Computed values

DFT-PBE predicts that K2SnSe3 [P-1] (remark: doubtful: it includes the strain energy of another functional's geometry) has a formation energy of -0.89 eV/atom.

DFT (LDA) predicts that Ga2AsBr [R3m] (-1% biaxial strain in the (0001) plane) has a calculated smallest direct gap of 1.224 eV.

PET-MAD-S 1.6 (machine-learned potential) gives ScHfN2F [P-6m2] (remark: without LO-TO splitting) a highest zone-center phonon of 785 cm-1.

DFT-PBE gives trigonal GeSi2 [P-3m1] ((0001)-plane biaxial strain: -3.6%, cell clamped out of plane) (remark: doubtful: the gap is so narrow that the bands may be crossed or inverted) a calculated smallest direct gap of 1.167 eV.

PET-OMat-S (machine-learned potential) gives rhombohedral Ti2NbMoC4 [R3m] a volume of 10.6 Å³/atom.

DFT (LDA) predicts that rhombohedral Ga3B2P5 [R3m] has a formation energy of -0.20 eV/atom.

GFN1-xTB (tight binding) predicts that GeSnSi4N8 [P1] has a volume of 11.1 Å³/atom.

SCAN gives WReTe4 [P-6m2] a density of states within about 0.2 eV of the Fermi level of 0.510 states/eV per atom.

DFT-PBEsol predicts that monoclinic LaYNb2O8 [C2] has an electron effective mass of 1.30 m_e.

DFT (r2SCAN) predicts that monoclinic ZrS2 [P21/c] (remark: doubtful: it includes the strain energy of another functional's geometry) has an energy relative to the Fm-3m structure of -236.4 meV/atom.

DFT (r2SCAN) predicts that monoclinic Li5SbO5 [C2/m] has a hole mass (harmonic mean over directions) of 1.371 m_e.

DFT-PBEsol gives rhombohedral Cd6S4TeSe [R3] an electron effective mass of 0.09 m_e.